Calculated properties

Within HSE06+D3(BJ), ScHBrI [R3m] is found to have an elastic stiffness constant C13 of 7.71 GPa, an elastic stiffness constant C33 of 47.72 GPa, an elastic stiffness constant C44 of 9.78 GPa and a VRH Poisson's ratio of 0.245.